* bare Rh(111), reaction Ru(EtCp)2 → C14H17Ru* + H* (by C-H scission; Ru(EtCp)2 = bis(ethylcyclopentadienyl)ruthenium) at a full inhibitor layer of butanethiol (bound by BuSH → C4H9S* + ½ H2; 7.0 per nm²), 0.99 nm² cell, gas at 10 Pa: transition-state theory on r2SCAN+rVV10 (remark: not checked against measurements; a surface atom is drawn up, over an unknown barrier; from a constrained structure, not a true saddle; r2SCAN+rVV10's magnetism here may be an artefact; the final products' energy is unknown; with estimated vibrations) base-10 logarithm of the per-site net rate in s⁻¹ at 150 °C, assuming no competing reactions -57.7, base-10 logarithm of the per-site net rate in s⁻¹ at 250 °C, assuming no competing reactions -46.9, base-10 logarithm of the per-site net rate in s⁻¹ at 350 °C, assuming no competing reactions -39.6
* clean a-HfO₂ surface, reaction Ru(tmm)(CO)3 → RuC7H6O3* (in which its C bonds to the surface's O; Ru(tmm)(CO)3 = tricarbonyl(trimethylenemethane)ruthenium), 1.19 nm² surface unit cell: r2SCAN+rVV10 (remark: one patch of a glass that a learned potential made) C–O separation at the saddle point for the bond that forms 2.01 Å, lower limit of the transition-state imaginary frequency 181 cm⁻¹, zero-point energy correction to the transition-state energy relative to the separated reactants 0.01 eV
* pristine (100) surface of TiN, reaction Si2Cl6 → Si(SiCl3)Cl2* + Cl* at a full inhibitor layer of aniline (bound by aniline → C6H6N* + ½ H2; 4.5 per nm²), A = 1.78 nm², P = 10 Pa: transition-state theory on optB88-vdW//r2SCAN+rVV10 (remark: not checked against measurements; from a constrained structure, not a true saddle; its electronic state is in doubt; the top may be a constrained point on the way into the layer; with estimated vibrations) base-10 logarithm of the unimolecular rate constant from the adsorbed state in s⁻¹ at 400 °C -2.9
* bare Ru(0001), reaction [C6H6N]* + Al(iBu)3 → iBu* + [C6H6N]Al(iBu)2* (Al(iBu)3 = triisobutylaluminium) at a full inhibitor layer of aniline (bound by aniline → C6H6N* + ½ H2; 1.9 per nm²), 1.57 nm² cell, gas at 10 Pa: transition-state theory on r2SCAN+rVV10 (remark: not checked against measurements; a higher saddle may lie on the way; an unconfirmed saddle; with estimated vibrations) log10(ν / s⁻¹) of the reaction out of the adsorbed state at 250 °C 13.1, base-10 logarithm of the unimolecular rate constant from the adsorbed state in s⁻¹ at 250 °C 7.0
* bare Mo(110), reaction [C8H17S]* + MoO2Cl2 → Cl* + [C8H17S]MoO2Cl* at a full inhibitor layer of 1-octanethiol (bound by OctSH → C8H17S* + ½ H2; 5.9 per nm²), 1.54 nm² cell, gas at 10 Pa: transition-state theory on r2SCAN+rVV10 (remark: not checked against measurements; from a constrained structure, not a true saddle; the top may be a constrained point on the way into the layer; with estimated vibrations) log10(ν / s⁻¹) of the reaction out of the adsorbed state at 400 °C 12.2
* amorphous MoO3 with 4.1 OH per nm² (a model of molybdenum's native oxide), carrying the product of O-H* + Ru(EtCp)(dmpd) → O-Ru(EtCp)* + Hdmpd, reaction Ru(EtCp)* + H2 → RuH* + EtCpH, 1.46 nm² cell: HSE06-D3(BJ)//r2SCAN+rVV10 (remark: not checked against measurements; one patch of a glass that a learned potential made; the precursor's own reaction is doubtful) overall energy change of reaction from isolated reactants to isolated products 2.73 eV
* pristine W(110), reaction Hf(MeCp)2Me(OMe) → C14H19HfO* + H* (by C-H scission; Hf(MeCp)2Me(OMe) = methoxo(methyl)bis(methylcyclopentadienyl)hafnium) at a full inhibitor layer of butanethiol (bound by BuSH → C4H9S* + ½ H2; 6.1 per nm²), less one molecule per cell,, A = 1.48 nm², P = 10 Pa: transition-state theory on rev-vdW-DF2//r2SCAN+rVV10 (remark: not checked against measurements; an unconfirmed saddle; the reference layer relaxed to a lower form; with estimated vibrations) Arrhenius activation energy of the surface reaction starting from the adsorbed state at 250 °C 2.07 eV, base-10 logarithm of the unimolecular rate constant from the adsorbed state in s⁻¹ at 250 °C -9.3, log10(k_−1/s⁻¹) for the reverse step at 250 °C 8.8, log10 of the reactive sticking probability at 250 °C -23.0
* bare Pt(111), reaction C4H10O3P* → C4H9O3P + H* at a full inhibitor layer of butylphosphonic acid (bound by BuPO3H2 → PC4H10O3* + ½ H2; 4.8 per nm²), 1.67 nm² cell: transition-state theory on rev-vdW-DF2//r2SCAN+rVV10 (remark: r2SCAN+rVV10 missed its lab check on layers' densities and losses; faster ways of decomposing weren't searched; other bonds change too; the reference surface relaxed to a lower form) base-10 logarithm of the per-site net rate in s⁻¹ at 150 °C, assuming no competing reactions -11.4, base-10 logarithm of the per-site net rate in s⁻¹ at 250 °C, assuming no competing reactions -5.1, base-10 logarithm of the per-site net rate in s⁻¹ at 350 °C, assuming no competing reactions -0.8, base-10 logarithm of the per-site net rate in s⁻¹ at 450 °C, assuming no competing reactions 2.2
* a-Si₃N₄ with 4.3 NH₂/nm² and 4.3 NH/nm², reaction [C6H5O]* + MoCl5 → Cl* + [C6H5O]MoCl4 at a full inhibitor layer of phenol (bound by phenol → C6H5O* + H*; 1.7 per nm²), less one molecule per cell,, 1.16 nm² surface unit cell: HSE06-D3(BJ)//r2SCAN+rVV10 (remark: not checked against measurements; from a constrained structure, not a true saddle; its edge-sharing tetrahedra may be unusually reactive; its electronic state is in doubt; one patch of a glass that a learned potential made; the slab has a lower form) activation energy from the adsorbed state 2.60 eV
* non-crystalline Ta₂O₅ with 4.7 surface OH groups per square nanometer, reaction Ru(tmm)(CO)3 → Ru(tmm)(CO)2* + CO (Ru(tmm)(CO)3 = tricarbonyl(trimethylenemethane)ruthenium) at a full inhibitor layer of butylphosphonic acid (bound by BuPO3H2 + OH* → PC4H10O3* + H2O; 4.7 per nm²), 1.27 nm² surface unit cell: r2SCAN+rVV10 (remark: not checked against measurements; a structure isn't fully relaxed; from a constrained structure, not a true saddle; one patch of a glass that a learned potential made; other bonds change too; the inhibitors move aside, over an unknown barrier; the slab has a lower form) transition-state energy referenced to the reactants at infinite separation 9.21 eV, activation energy from the adsorbed state 9.76 eV, shift of the transition-state energy by the inhibitor, inhibited less uninhibited surface, each at its best site 8.52 eV
* pristine Cu(111), reaction HfCpCl3 → Hf(C5H5)Cl2* + Cl* (HfCpCl3 = trichloro(cyclopentadienyl)hafnium) at a full inhibitor layer of acetic acid (bound by AcOH → C2H3O2* + ½ H2; 6.7 per nm²), less one molecule per cell,, 1.48 nm² surface unit cell: rev-vdW-DF2//r2SCAN+rVV10 (remark: not checked against measurements; the inhibitors move aside, over an unknown barrier) reaction energy with the products still adsorbed, referenced to the separated reactants -0.55 eV
* 2×1 reconstruction of the Si₀.₅Ge₀.₅ (100) surface terminated with one hydrogen per dimerized atom, MoO2Cl2 adsorbed, A = 1.22 nm², P = 10 Pa: transition-state theory on HSE06-D3(BJ)//r2SCAN+rVV10 (remark: not checked against measurements; one random arrangement of the alloy) log10 of the equilibrium fractional coverage of the molecular (non-dissociated) precursor state at 250 °C, ignoring its reactions -7.0
* amorphous Al₂O₃ surface with 7.2 F atoms per nm², reaction HfCl4 → HfCl3* + Cl* at a full inhibitor layer of aniline (bound by aniline → aniline*; 0.9 per nm²), A = 1.11 nm², P = 10 Pa: transition-state theory on r2SCAN+rVV10 (remark: not checked against measurements; one patch of a glass that a learned potential made; the slab has a lower form; with estimated vibrations) log10(ν / s⁻¹) of the reaction out of the adsorbed state at 250 °C 13.6, base-10 logarithm of the unimolecular rate constant from the adsorbed state in s⁻¹ at 250 °C 11.0
* Ge(100)-(2×1), with one H on each dimer atom, reaction Ge-H* + MoO2Cl2 → Ge-(MoO2Cl2·H)*, 1.28 nm² cell, gas at 10 Pa: transition-state theory on HSE06-D3(BJ)//r2SCAN+rVV10 (remark: r2SCAN+rVV10 missed its lab check on sticking probabilities; the product can fall back, so it assumes a further step that takes 1 s; with estimated vibrations) base-10 logarithm of the per-site net rate in s⁻¹ at 150 °C, assuming no competing reactions -8.4, base-10 logarithm of the per-site net rate in s⁻¹ at 250 °C, assuming no competing reactions -9.4, base-10 logarithm of the per-site net rate in s⁻¹ at 350 °C, assuming no competing reactions -10.0, base-10 logarithm of the per-site net rate in s⁻¹ at 450 °C, assuming no competing reactions -10.5
* non-crystalline SiO₂ with 4.1 surface OH groups per square nanometer, Mo(CO)6 adsorbed on a full inhibitor layer of octylphosphonic acid (bound by OctPO3H2 + OH* → PC8H18O3* + H2O; 4.1 per nm²), less one molecule per cell,, 1.45 nm² surface unit cell: transition-state theory on r2SCAN+rVV10 (remark: not checked against measurements; one patch of a glass that a learned potential made; the reference layer relaxed to a lower form; the slab has a lower form; with estimated vibrations) Arrhenius parameter E_a of molecular desorption at 250 °C 0.37 eV, log10 of the prefactor of molecular desorption in s⁻¹ at 250 °C 16.4, log10(k_des/s⁻¹) for molecular desorption at 150 °C 12.0, log10(k_des/s⁻¹) for molecular desorption at 250 °C 12.9
* bare cubic TaN(100), distorted, reaction Ru(acac)3 → C15H20O6Ru* + H* (by C-H scission, on the surface's metal atoms; Ru(acac)3 = tris(acetylacetonato)ruthenium), 1.54 nm² surface unit cell: rev-vdW-DF2//r2SCAN+rVV10 (remark: r2SCAN+rVV10 missed its lab check on barriers; a structure isn't fully relaxed; crowded by its periodic images; its electronic state is in doubt; the ideal slab's distortion is peculiar to this cell) transition-state energy referenced to the reactants at infinite separation -5.35 eV
* hydroxylated hexagonal La2O3(0001), with 10.0 OH per nm², HfCl4 adsorbed on a full inhibitor layer of aniline (bound by aniline + OH* → C6H6N* + H2O; 3.3 per nm²), less one molecule per cell,, 1.20 nm² cell: transition-state theory on r2SCAN+rVV10 (remark: not checked against measurements; the slab has a lower form; the surface has many forms, and lower ones may exist; with estimated vibrations) Arrhenius parameter E_a of molecular desorption at 250 °C 1.69 eV, log10 of the prefactor of molecular desorption in s⁻¹ at 250 °C 19.2, log10(k_des/s⁻¹) for molecular desorption at 150 °C -1.0, log10(k_des/s⁻¹) for molecular desorption at 250 °C 2.9, log10(k_des/s⁻¹) for molecular desorption at 350 °C 5.5
* wurtzite-type CoO(0001) surface with a bridging OH coverage of 5.7 nm⁻² (model of the native oxide of Co), reaction O-H* + Ru(PhEt)(Et-chd) → O-Ru(PhEt)(Et-chd·H)* (Ru(PhEt)(Et-chd) = (1-ethyl-1,4-cyclohexadiene)(ethylbenzene)ruthenium), 1.40 nm² surface unit cell: optB88-vdW//r2SCAN+rVV10 (remark: r2SCAN+rVV10 missed its lab check on barriers; a lower path may exist; crowded by its periodic images; this method nearly closes the oxide's gap) activation energy from the adsorbed state 1.17 eV, transition-state energy referenced to the reactants at infinite separation 0.01 eV
* Co(0001), with a full layer of H in fcc hollows, reaction MoO2Cl2 → MoO2Cl* + Cl*, 0.84 nm² cell: r2SCAN+rVV10 (remark: an unconfirmed saddle) Bader charge on the reacting Mo atom in the transition state 2.26 e, Bader charge on the reacting Cl atom in the transition state -0.49 e
* amorphous WO3 with 4.1 OH per nm² (a model of tungsten's native oxide), carrying the product of O-H* + Ru(EtCp)(dmpd) → O-Ru(EtCp)* + Hdmpd, H2 adsorbed, 1.46 nm² surface unit cell: r2SCAN+rVV10 (remark: not checked against measurements; one patch of a glass that a learned potential made; the precursor's own reaction is doubtful) molecular E_ads, negative for exothermic adsorption -0.47 eV
* bare NiSi(010), in the setting Pnma, whose b is the shortest axis versus amorphous SiO2 with 4.1 OH per nm², initial uptake of bis(cyclopentadienyl)ruthenium with no inhibitor, precursor at 10 Pa: transition-state theory on rev-vdW-DF2//r2SCAN+rVV10 (no better than guessing on published processes) (remark: this method missed its lab check on sticking probabilities; first steps on ideal surfaces, not a film's selectivity; one patch of a glass that a learned potential made; the slab has a lower form; this approach missed its lab check on selectivity; uptake on NiSi(010) may be too high) log₁₀ of the uptake-rate ratio of NiSi(010) to SiO₂ at 150 °C 18.1, log₁₀ of the uptake-rate ratio of NiSi(010) to SiO₂ at 250 °C 14.6, log₁₀ of the uptake-rate ratio of NiSi(010) to SiO₂ at 350 °C 11.8
* amorphous TiO2 with 4.1 OH per nm², carrying the product of O-H* + Mo(MeCp)(CO)2(NO) → O-Mo(CO)2(NO)* + MeCpH, H2 adsorbed, 1.46 nm² surface unit cell: optB88-vdW//r2SCAN+rVV10 (remark: not checked against measurements; one patch of a glass that a learned potential made) molecular E_ads, negative for exothermic adsorption -0.34 eV